Relaxed structures from a DFT study of an As vacancy near the interface of Al2O3 on Ga-terminated GaAs(001)

They can include metastable forms and reference structures, such as a clean host or a free molecule. Learned potentials proposed many of the starting structures, and made any amorphous part.

A periodic cell (Al56As47Ga56H2O95, charge -2, net moment 1 μB), relaxed in r2SCAN:
256
Lattice="11.3358 0 0 0 11.3358 0 -0.0466 0.1965 31.2178" pbc="T T T"
O 1.751 4.095 0.237
Ga 8.681 8.708 0.174
Ga 2.578 8.834 0.244
Ga 8.175 2.755 0.274
Ga 5.806 5.516 0.338
Ga 0.144 11.273 0.327
Ga 5.278 0.489 0.502
Ga 2.875 2.922 0.996
As 9.826 4.302 1.392
As 1.272 7.165 1.48
As 7.078 7.279 1.493
As 4.114 10.07 1.705
As 9.91 10.074 1.746
As 1.354 1.347 1.925
As 6.977 1.478 1.884
As 4.381 4.459 1.968
Ga 8.474 5.752 2.945
Ga 11.232 2.975 3.019
Ga 5.626 8.628 3.026
Ga 2.713 5.868 3.068
Ga 11.318 8.551 3.076
Ga 8.467 0.062 3.217
Ga 2.809 0.029 3.317
Ga 5.718 2.99 3.359
As 9.862 1.575 4.528
As 1.343 4.366 4.456
As 9.868 7.14 4.456
As 4.184 7.255 4.483
As 7.016 9.982 4.543
As 4.23 1.523 4.629
As 7.149 4.459 4.6
As 1.352 9.939 4.603
Ga 11.287 5.762 5.932
Ga 8.465 8.558 5.934
Ga 5.657 0.104 6.03
Ga 11.295 0.118 5.952
Ga 2.757 2.968 5.958
Ga 8.48 2.956 6.015
Ga 5.616 5.85 5.952
Ga 2.822 8.609 6.027
As 4.201 4.391 7.331
As 9.887 10 7.329
As 1.387 1.515 7.373
As 7.061 1.539 7.417
As 9.898 4.365 7.388
As 1.376 7.171 7.371
As 7.022 7.247 7.406
As 4.223 10.044 7.431
Ga 8.51 0.069 8.796
Ga 11.287 2.912 8.794
Ga 5.556 2.954 8.818
Ga 2.811 5.789 8.801
Ga 8.433 5.769 8.784
Ga 11.318 8.615 8.806
Ga 2.849 0.16 8.876
Ga 5.664 8.709 8.914
As 9.879 1.506 10.206
As 1.379 4.343 10.157
As 7.04 4.348 10.186
As 4.198 7.237 10.233
As 9.874 7.171 10.175
As 1.414 10.015 10.242
As 4.345 1.456 10.317
As 7.091 10.154 10.327
Ga 2.757 2.845 11.506
Ga 11.279 0.074 11.633
Ga 11.256 5.7 11.584
Ga 5.663 5.812 11.584
Ga 8.489 8.612 11.593
Ga 8.113 2.592 11.662
Ga 2.868 8.672 11.763
Ga 6.384 0.604 12.124
As 9.775 4.178 12.827
As 4.128 4.346 12.88
As 1.373 1.517 13.039
As 1.329 7.12 13.019
As 7.003 7.27 13.042
As 4.464 10.187 12.969
As 9.865 9.987 13.072
Ga 8.492 5.717 14.166
Ga 8.087 11.364 14.238
Ga 2.906 0.096 14.352
Ga 11.185 2.932 14.388
Ga 2.725 5.669 14.429
Ga 11.294 8.565 14.478
Ga 5.218 3.128 14.599
Ga 5.533 8.658 14.585
As 7.015 4.377 15.556
As 9.775 1.367 15.67
As 9.802 7.007 15.8
As 1.578 9.955 15.759
As 1.293 4.269 15.915
As 4.021 7.124 15.854
As 4.06 1.568 16.022
As 7.124 9.908 16.105
Ga 0.159 0.166 16.93
Ga 8.239 2.785 16.853
Ga 5.612 5.75 17.043
Ga 5.823 0.324 17.202
Ga 0.128 5.949 17.283
Ga 8.182 7.987 17.343
Ga 2.301 2.709 17.584
Ga 2.668 8.485 17.562
O 6.959 1.746 17.888
O 0.911 7.635 17.885
H 5.013 4.669 18.05
O 6.655 7.063 17.971
O 1.212 1.232 18.181
O 8.7 3.634 18.423
O 11.126 10.382 18.407
O 4.29 8.37 18.638
O 4.763 11.18 18.673
Al 11.12 8.673 18.784
O 11.232 5.065 18.909
O 9.447 7.952 18.861
O 2.769 3.871 18.998
O 2.262 9.982 19.234
Al 7.53 2.426 19.474
Al 5.808 7.605 19.52
Al 1.077 11.285 19.524
Al 10.005 3.861 19.654
Al 3.944 9.731 19.753
Al 4.37 4.027 20.033
Al 5.204 0.751 20.069
O 6.383 3.769 20.077
Al 1.36 4.736 20.088
O 4.925 6.054 20.211
O 6.911 0.726 20.313
O 9.097 2.315 20.336
O 1.876 6.576 20.269
O 0.308 3.158 20.35
O 7.334 6.913 20.415
O 6.07 9.28 20.454
O 4.345 2.202 20.649
Al 8.884 7.673 20.563
O -0.015 8.586 20.578
O 9.035 4.915 20.842
Al 7.215 5.199 20.793
O 10.879 11.282 20.758
O 1.84 0.881 20.999
Al 3.462 6.675 21.018
O 8.739 9.356 21.104
O 3.801 8.432 21.155
Al 7.329 10.483 21.19
O 4.273 10.99 21.171
Al 9.725 1.123 21.35
O 3.102 4.644 21.261
Al 0.579 7.066 21.394
O 0.309 5.285 21.648
Al 10.408 9.792 21.565
Al 0.889 2.205 21.663
Al 3.389 1.157 21.783
O 9.885 7.13 22.048
O 8.56 0.234 22.225
Al 5.012 9.276 22.2
Al 9.988 5.258 22.374
O 6.752 5.206 22.519
O 10.763 1.828 22.624
O 2.141 2.758 22.816
O 6.464 10.324 22.839
O 3.538 6.54 22.904
Al 2.973 4.482 23.015
O 1.049 7.677 23.009
O 6.021 7.872 23.026
O 6.67 2.112 23.252
O 9.019 3.852 23.305
Al 5.383 6.185 23.308
O 10.748 9.691 23.308
O 3.976 0.858 23.439
Al 7.228 3.796 23.496
O 4.622 4.363 23.614
O 3.719 9.408 23.587
Al 7.648 0.347 23.744
Al 10.642 7.615 23.81
Al 2.65 7.916 23.77
Al 9.838 2.456 23.996
O 10.63 5.82 24.018
Al 7.116 8.873 24.067
O 1.485 0.695 24.275
Al 5.325 1.625 24.258
Al 3.073 10.896 24.441
Al 0.371 10.675 24.454
Al 1.534 2.58 24.601
O 2.025 4.451 24.556
O 8.233 10.193 24.568
O 8.767 7.811 24.673
O 8.753 1.396 24.833
O 11.152 3.085 24.959
O 1.752 9.696 25.004
O 6.815 4.211 25.15
O 5.295 6.283 25.067
O 6.408 0.503 25.2
Al 5.002 4.453 25.396
Al 10.869 4.807 25.394
O 4.676 2.645 25.513
O 2.327 7.189 25.46
Al 9.472 9.383 25.493
O 11.013 8.168 25.561
O 6.1 8.962 25.613
O 10.602 10.779 25.812
O 3.975 11.394 25.927
Al 2.245 5.468 26.012
Al 1.33 8.468 26.217
O 9.388 5.133 26.324
Al 5.849 7.337 26.325
Al 7.789 1.152 26.411
O 2.025 2.31 26.366
Al 5.641 10.531 26.366
Al 8.959 7.101 26.492
Al 3.697 1.727 26.598
O 3.756 4.868 26.639
Al 7.601 4.571 26.708
O 0.624 5.24 26.733
O 7.334 6.509 26.807
O 7.92 2.783 27.034
O 8.87 8.914 27.09
Al 10.539 11.09 27.542
O 4.613 7.241 27.576
O 6.687 11.491 27.601
O 2.084 9.021 27.741
O 9.08 0.692 27.79
Al 0.861 2.304 27.766
O 6.048 4.53 27.793
O 4.822 9.847 27.844
O 0.7 0.558 28.008
O 10.672 3.166 27.984
O 9.941 6.921 27.988
Al 10.399 5.181 28.098
O 4.349 1.68 28.212
Al 4.508 5.545 28.257
Al 9.012 2.654 28.424
Al 3.739 8.541 28.382
O 11.008 9.701 28.498
O 8.623 4.519 28.734
Al 9.652 8.553 28.765
Al 4.821 11.316 28.781
Al 1.42 10.355 28.918
O 1.864 2.849 29.106
O 3.017 5.407 29.09
Al 7.692 11.46 29.218
Al 6.948 4.862 29.289
O 3.015 11.304 29.288
Al 3.137 1.731 29.537
O 0.096 5.35 29.578
O 5.676 6.033 29.73
O 8.428 9.848 29.706
Al 1.713 4.588 29.785
O 8.284 1.852 29.87
O 3.505 8.501 30.058
O 6.011 11.458 30.08
H 10.799 0.972 30.396
O 9.79 7.734 30.462
O 1.172 10.149 30.699
O 6.911 4.23 30.92
O 3.952 1.99 31.049
Ga 10.866 6.268 31.152

A periodic cell (Al56As47Ga56H2O95, charge -2, net moment 1 μB), relaxed in r2SCAN:
256
Lattice="11.3358 0 0 0 11.3358 0 -0.0466 0.1965 31.2178" pbc="T T T"
O 1.726 4.091 0.246
Ga 8.667 8.713 0.17
Ga 2.568 8.838 0.241
Ga 8.163 2.76 0.27
Ga 5.796 5.524 0.332
Ga 0.133 11.277 0.325
Ga 5.263 0.488 0.498
Ga 2.862 2.922 0.995
As 9.814 4.31 1.393
As 1.257 7.171 1.479
As 7.064 7.286 1.495
As 4.097 10.074 1.712
As 9.893 10.081 1.745
As 1.337 1.352 1.929
As 6.959 1.481 1.879
As 4.368 4.464 1.962
Ga 8.462 5.762 2.943
Ga 11.221 2.987 3.017
Ga 5.61 8.631 3.026
Ga 2.697 5.87 3.059
Ga 11.298 8.557 3.071
Ga 8.446 0.07 3.212
Ga 2.786 0.033 3.321
Ga 5.704 2.991 3.35
As 9.837 1.59 4.522
As 1.33 4.377 4.463
As 9.851 7.153 4.462
As 4.162 7.255 4.48
As 6.997 9.991 4.545
As 4.208 1.533 4.628
As 7.137 4.459 4.59
As 1.32 9.947 4.604
Ga 11.25 0.128 5.942
Ga 5.595 5.836 5.93
Ga 11.273 5.777 5.937
Ga 8.446 8.576 5.937
Ga 5.628 0.109 6.025
Ga 2.748 2.98 5.964
Ga 8.478 2.98 6.019
Ga 2.787 8.605 6.014
As 4.197 4.398 7.346
As 1.336 1.534 7.352
As 7.044 1.554 7.402
As 9.894 4.386 7.41
As 1.351 7.185 7.384
As 7.007 7.225 7.375
As 4.19 10.036 7.414
As 9.844 10.035 7.35
Ga 2.745 0.124 8.81
Ga 8.46 0.12 8.825
Ga 11.294 2.941 8.828
Ga 5.6 2.977 8.82
Ga 2.796 5.799 8.81
Ga 8.426 5.802 8.799
Ga 11.276 8.639 8.806
Ga 5.622 8.644 8.853
As 4.156 1.542 10.188
As 9.864 1.545 10.236
As 1.394 4.371 10.198
As 7.025 4.407 10.216
As 4.178 7.233 10.243
As 9.837 7.233 10.202
As 7.015 10.095 10.25
As 1.352 10.038 10.254
Ga 11.312 5.819 11.578
Ga 11.279 0.14 11.694
Ga 5.575 0.206 11.7
Ga 2.805 2.964 11.661
Ga 8.407 2.965 11.681
Ga 5.583 5.795 11.676
Ga 2.777 8.632 11.736
Ga 8.422 8.65 11.661
As 9.927 4.39 12.932
Ga 7.157 1.435 13.055
As 1.392 1.55 13.084
As 4.298 4.27 13.085
As 1.36 7.134 13.068
As 6.999 7.256 13.071
As 9.862 10.022 13.102
As 4.227 10.071 13.088
Ga 8.421 5.687 14.326
Ga 11.262 2.998 14.442
Ga 2.924 0.241 14.544
Ga 2.808 5.641 14.455
Ga 11.303 8.587 14.52
Ga 5.558 8.623 14.603
Ga 8.396 11.349 14.617
As 6.796 4.201 15.287
As 9.814 7.033 15.817
As 1.574 9.977 15.785
As 9.88 1.519 15.859
As 4.163 1.851 15.914
As 4.033 7.141 15.887
As 1.368 4.291 15.966
As 7.062 9.943 16.153
Ga 8.108 2.921 16.831
Ga 5.674 5.672 16.931
Ga 0.212 0.196 17.002
Ga 5.69 0.437 17.155
Ga 0.15 5.95 17.285
Ga 8.185 7.994 17.339
Ga 2.439 2.627 17.585
Ga 2.658 8.513 17.605
O 6.933 1.773 17.887
O 6.673 7.05 17.918
O 0.908 7.641 17.899
H 5.081 4.679 18.03
O 1.26 1.215 18.247
O 8.634 3.7 18.431
O 11.14 10.38 18.44
O 4.307 8.359 18.642
O 4.756 11.178 18.677
Al 11.11 8.671 18.795
O 11.225 5.066 18.909
O 9.43 7.974 18.868
O 2.793 3.86 19
O 2.286 9.95 19.244
Al 7.526 2.431 19.459
Al 5.815 7.572 19.475
Al 9.993 3.864 19.635
Al 1.104 11.261 19.559
Al 3.984 9.722 19.757
Al 4.373 4.019 20.036
Al 5.212 0.751 20.062
O 6.371 3.754 20.101
Al 1.368 4.719 20.074
O 4.929 6.044 20.202
O 6.917 0.724 20.313
O 9.118 2.292 20.276
O 1.882 6.566 20.263
O 0.312 3.157 20.351
O 7.335 6.899 20.389
O 6.066 9.269 20.448
Al 8.874 7.674 20.569
O -0.023 8.574 20.588
O 4.344 2.19 20.658
Al 7.212 5.188 20.787
O 10.889 11.27 20.784
O 9.031 4.895 20.854
O 1.845 0.857 21.035
Al 3.469 6.668 21.01
O 8.731 9.353 21.121
O 3.796 8.425 21.166
Al 7.323 10.482 21.185
O 4.293 10.981 21.179
Al 9.726 1.123 21.335
O 3.107 4.641 21.265
Al 0.589 7.056 21.39
Al 10.402 9.783 21.578
Al 0.893 2.202 21.662
O 0.309 5.285 21.65
Al 3.404 1.139 21.786
O 9.868 7.125 22.057
O 8.56 0.244 22.225
Al 5.013 9.27 22.2
Al 9.988 5.255 22.372
O 6.749 5.209 22.519
O 10.755 1.838 22.617
O 2.131 2.765 22.825
O 6.466 10.321 22.841
O 3.539 6.534 22.905
Al 2.968 4.479 23.015
O 1.048 7.675 23.009
O 6.021 7.87 23.031
O 6.668 2.112 23.257
O 9.013 3.854 23.315
Al 5.381 6.183 23.308
O 10.737 9.68 23.324
O 3.972 0.856 23.45
Al 7.223 3.799 23.495
O 4.617 4.357 23.619
O 3.717 9.407 23.595
Al 7.646 0.348 23.741
Al 10.641 7.612 23.808
Al 2.653 7.91 23.761
Al 9.833 2.454 23.993
O 10.628 5.819 24.023
Al 7.115 8.875 24.066
O 1.478 0.697 24.281
Al 5.322 1.631 24.26
Al 3.067 10.895 24.445
Al 0.365 10.678 24.458
Al 1.526 2.581 24.6
O 2.021 4.453 24.561
O 8.228 10.197 24.574
O 8.759 7.812 24.681
O 8.749 1.397 24.839
O 11.145 3.082 24.965
O 1.744 9.703 25.012
O 5.287 6.281 25.069
O 6.403 0.505 25.204
O 6.807 4.211 25.151
Al 4.992 4.453 25.396
Al 10.864 4.805 25.395
O 4.674 2.646 25.521
O 2.326 7.191 25.459
Al 9.47 9.383 25.489
O 11.008 8.163 25.567
O 6.096 8.962 25.616
O 10.596 10.779 25.817
O 3.967 11.392 25.936
Al 2.24 5.471 26.009
Al 1.327 8.467 26.213
O 9.384 5.132 26.331
Al 5.842 7.337 26.325
Al 7.78 1.157 26.409
O 2.02 2.312 26.37
Al 5.634 10.53 26.363
Al 8.956 7.104 26.491
Al 3.69 1.728 26.598
O 3.748 4.87 26.648
Al 7.594 4.574 26.703
O 0.619 5.24 26.738
O 7.33 6.51 26.81
O 7.914 2.787 27.04
O 8.869 8.919 27.092
Al 10.528 11.089 27.544
O 4.606 7.24 27.58
O 6.67 11.499 27.609
O 2.076 9.02 27.745
O 9.067 0.69 27.799
Al 0.855 2.304 27.765
O 6.048 4.533 27.802
O 4.82 9.845 27.847
O 0.69 0.56 28.012
O 10.668 3.166 27.989
O 9.932 6.922 27.993
Al 10.396 5.182 28.095
O 4.342 1.687 28.214
Al 4.508 5.544 28.259
Al 9.007 2.659 28.428
Al 3.734 8.544 28.384
O 10.999 9.705 28.509
O 8.628 4.52 28.751
Al 9.646 8.554 28.762
Al 4.826 11.323 28.77
Al 1.414 10.358 28.914
O 1.852 2.845 29.113
O 3.039 5.384 29.126
Al 7.686 11.464 29.216
Al 6.952 4.874 29.291
O 3.013 11.302 29.285
Al 3.13 1.729 29.534
O 0.098 5.357 29.578
O 5.688 6.053 29.73
O 8.417 9.851 29.71
Al 1.709 4.583 29.791
O 8.279 1.856 29.877
O 3.497 8.494 30.062
O 6.002 11.461 30.084
H 10.785 0.98 30.4
O 9.779 7.736 30.467
O 1.167 10.158 30.701
O 6.9 4.237 30.923
O 3.935 1.987 31.053
Ga 10.857 6.27 31.145

A periodic cell (Al56As47Ga56H2O95, charge -2, net moment 1 μB), relaxed in r2SCAN:
256
Lattice="11.3358 0 0 0 11.3358 0 -0.0466 0.1965 31.2178" pbc="T T T"
O 1.744 4.092 0.235
Ga 8.677 8.704 0.172
Ga 2.576 8.833 0.242
Ga 8.171 2.752 0.272
Ga 5.802 5.514 0.334
Ga 0.14 11.27 0.323
Ga 5.275 0.485 0.5
Ga 2.871 2.92 0.992
As 9.822 4.299 1.39
As 1.27 7.163 1.477
As 7.073 7.276 1.489
As 4.111 10.068 1.705
As 9.906 10.072 1.742
As 1.349 1.345 1.921
As 6.974 1.473 1.883
As 4.376 4.458 1.964
Ga 8.47 5.75 2.941
Ga 11.229 2.974 3.017
Ga 5.625 8.625 3.024
Ga 2.71 5.868 3.066
Ga 11.315 8.551 3.072
Ga 8.464 0.057 3.217
Ga 2.803 0.029 3.315
Ga 5.713 2.987 3.353
As 9.86 1.573 4.526
As 1.34 4.366 4.455
As 9.865 7.14 4.45
As 4.178 7.257 4.48
As 7.013 9.978 4.544
As 4.223 1.523 4.625
As 7.144 4.455 4.591
As 1.347 9.939 4.6
Ga 5.61 5.843 5.94
Ga 11.286 5.767 5.928
Ga 8.467 8.557 5.934
Ga 5.644 0.098 6.029
Ga 11.289 0.116 5.951
Ga 2.759 2.972 5.958
Ga 8.472 2.952 6.01
Ga 2.818 8.614 6.026
As 4.202 4.395 7.333
As 9.878 10.008 7.333
As 1.389 1.514 7.367
As 7.055 1.533 7.407
As 9.892 4.367 7.378
As 1.371 7.177 7.368
As 7.016 7.237 7.389
As 4.219 10.037 7.435
Ga 5.536 2.918 8.815
Ga 11.293 2.921 8.776
Ga 2.813 5.801 8.799
Ga 8.433 5.777 8.773
Ga 11.315 8.629 8.803
Ga 8.439 11.359 8.815
Ga 2.86 0.18 8.883
Ga 5.699 8.714 8.911
As 1.373 4.356 10.144
As 9.886 1.485 10.159
As 7.019 4.357 10.163
As 4.205 7.243 10.223
As 9.851 7.202 10.169
As 1.414 10.025 10.243
As 4.346 1.449 10.337
As 6.977 10.211 10.365
Ga 2.771 2.879 11.507
Ga 11.288 0.098 11.641
Ga 8.329 2.788 11.557
Ga 5.618 5.79 11.605
Ga 11.288 5.768 11.556
Ga 8.394 8.636 11.56
Ga 2.899 8.703 11.768
As 9.857 4.271 12.857
As 4.101 4.351 12.917
As 4.486 10.211 12.941
As 1.395 1.515 13.039
As 1.352 7.153 13.01
As 6.982 7.252 13.041
As 9.879 9.933 13.028
Ga 6.964 1.418 13.079
Ga 8.453 5.705 14.201
Ga 5.351 2.84 14.339
Ga 11.23 2.933 14.382
Ga 2.719 5.673 14.43
Ga 2.926 11.403 14.366
Ga 11.297 8.549 14.485
Ga 5.464 8.636 14.536
Ga 8.332 11.191 14.453
As 6.937 4.337 15.497
As 9.813 1.415 15.731
As 9.798 6.997 15.796
As 1.564 9.942 15.758
As 1.304 4.267 15.925
As 4.008 7.112 15.87
As 4.04 1.605 16.003
As 7.053 9.874 16.112
Ga 8.191 2.831 16.846
Ga 0.179 0.157 16.946
Ga 5.612 5.719 17.02
Ga 5.774 0.355 17.184
Ga 0.124 5.938 17.284
Ga 8.178 7.97 17.331
Ga 2.334 2.684 17.579
Ga 2.656 8.478 17.572
O 6.949 1.745 17.883
O 0.897 7.626 17.888
O 6.651 7.058 17.951
H 5.026 4.659 18.057
O 1.212 1.222 18.191
O 8.682 3.644 18.424
O 11.12 10.376 18.414
O 4.288 8.361 18.638
O 4.76 11.169 18.673
Al 11.107 8.666 18.783
O 11.223 5.059 18.91
O 9.429 7.957 18.854
O 2.768 3.862 18.995
O 2.261 9.969 19.233
Al 7.525 2.416 19.47
Al 5.806 7.592 19.508
Al 1.077 11.274 19.532
Al 9.999 3.853 19.65
Al 3.946 9.722 19.752
Al 4.367 4.019 20.028
Al 5.202 0.743 20.066
O 6.378 3.756 20.081
Al 1.358 4.725 20.084
O 4.922 6.046 20.207
O 6.908 0.719 20.31
O 9.1 2.298 20.317
O 0.305 3.15 20.348
O 1.873 6.567 20.265
O 7.332 6.9 20.402
O 6.066 9.269 20.45
O 4.34 2.192 20.646
Al 8.876 7.667 20.561
O -0.027 8.573 20.575
O 9.03 4.9 20.844
Al 7.212 5.188 20.789
O 10.878 11.27 20.764
O 1.837 0.871 21.002
Al 3.459 6.667 21.013
O 8.732 9.348 21.106
O 3.794 8.425 21.155
Al 7.323 10.476 21.187
O 4.272 10.981 21.17
Al 9.723 1.115 21.346
O 3.099 4.636 21.258
Al 0.576 7.056 21.39
O 0.305 5.277 21.647
Al 10.402 9.781 21.567
Al 0.887 2.199 21.661
Al 3.388 1.148 21.782
O 9.875 7.121 22.047
O 8.556 0.229 22.222
Al 5.007 9.268 22.199
Al 9.984 5.25 22.372
O 6.75 5.2 22.517
O 10.758 1.824 22.62
O 2.137 2.752 22.815
O 6.46 10.317 22.837
O 3.534 6.532 22.901
Al 2.97 4.476 23.012
O 1.044 7.671 23.005
O 6.018 7.865 23.023
O 6.666 2.105 23.251
O 9.014 3.846 23.305
Al 5.38 6.178 23.305
O 10.742 9.682 23.309
O 3.972 0.85 23.438
Al 7.224 3.79 23.494
O 4.619 4.356 23.611
O 3.714 9.401 23.587
Al 7.645 0.341 23.742
Al 10.638 7.608 23.808
Al 2.646 7.908 23.765
Al 9.834 2.449 23.994
O 10.627 5.813 24.017
Al 7.113 8.867 24.064
O 1.48 0.689 24.272
Al 5.321 1.619 24.256
Al 3.068 10.889 24.44
Al 0.366 10.67 24.453
Al 1.53 2.575 24.599
O 2.023 4.445 24.553
O 8.229 10.187 24.565
O 8.762 7.805 24.672
O 8.75 1.389 24.832
O 11.148 3.079 24.957
O 1.747 9.692 25.004
O 6.81 4.204 25.147
O 5.29 6.276 25.063
O 6.405 0.497 25.198
Al 4.997 4.447 25.393
Al 10.864 4.801 25.393
O 4.671 2.639 25.511
O 2.323 7.184 25.456
Al 9.468 9.377 25.49
O 11.009 8.161 25.559
O 6.096 8.956 25.61
O 10.597 10.773 25.81
O 3.971 11.388 25.926
Al 2.241 5.462 26.009
Al 1.326 8.462 26.214
O 9.383 5.127 26.323
Al 5.844 7.331 26.322
Al 7.785 1.146 26.409
O 2.021 2.304 26.364
Al 5.637 10.525 26.364
Al 8.954 7.096 26.49
Al 3.693 1.721 26.596
O 3.752 4.863 26.638
Al 7.596 4.566 26.705
O 0.62 5.234 26.73
O 7.329 6.503 26.804
O 7.916 2.778 27.032
O 8.866 8.909 27.088
Al 10.535 11.084 27.54
O 4.609 7.235 27.573
O 6.683 11.486 27.6
O 2.08 9.015 27.739
O 9.076 0.686 27.789
Al 0.858 2.298 27.764
O 6.045 4.525 27.792
O 4.819 9.841 27.843
O 0.697 0.553 28.005
O 10.669 3.161 27.982
O 9.935 6.916 27.986
Al 10.393 5.175 28.097
O 4.346 1.675 28.21
Al 4.506 5.54 28.255
Al 9.009 2.649 28.423
Al 3.736 8.536 28.38
O 11.004 9.695 28.496
O 8.621 4.514 28.734
Al 9.648 8.548 28.763
Al 4.819 11.311 28.778
Al 1.417 10.35 28.915
O 1.86 2.844 29.105
O 3.018 5.398 29.092
Al 7.689 11.456 29.216
Al 6.946 4.858 29.287
O 3.012 11.299 29.285
Al 3.134 1.727 29.535
O 0.094 5.347 29.575
O 5.676 6.031 29.726
O 8.425 9.844 29.704
Al 1.709 4.583 29.783
O 8.281 1.847 29.869
O 3.502 8.496 30.056
O 6.007 11.454 30.078
H 10.795 0.969 30.39
O 9.787 7.729 30.461
O 1.169 10.146 30.696
O 6.906 4.226 30.918
O 3.949 1.986 31.047
Ga 10.864 6.264 31.15
